DFT results

| formula | space group | method | volume [Å³/atom] |
|---|---|---|---|
| NbCrYO7 | P-1, triclinic | r2SCAN+rVV10 | 14.5 |